First-principles data

HSE06 predicts that a K dopant on a Rb site in RbH$_{2}$SeI (space group Pmma) (1 out of 8) has a substitutional energy of 0.07 eV.

TASK gives CdAs2 (space group P4_12_12, no. 92) a theoretical smallest valence-to-conduction band gap at the same k-point of 1.626 eV.